DFT results

As measured, PbV2O6 (Pnma) has a density of 5.88 g/cm³. At the r²SCAN+U level, PbV2O6 (C2/m) shows a crystallographic density D$_x$ of 5.72 g/cm3 and an energy relative to competing phases of 23 meV/atom.